Computed values

Mn2Fe3Co2Pt [C2/m] by r2SCAN meta-GGA => magnetic moment per atom 2.47 Bohr magnetons per atom
V3Se2Te4 [P-6m2, no. 187] by DFT-LDA => magnetic moment per atom 0.26 Bohr magnetons per atom
NiCo5Rh4 [P-6m2, no. 187], +3% axial strain in the [11-20] direction by r2SCAN meta-GGA => magnetic moment per atom 1.27 Bohr magnetons per atom
V2Sr3Se7 [I4/mmm, no. 139], 3 GPa by r2SCAN meta-GGA => magnetic moment per atom 0.19 Bohr magnetons per atom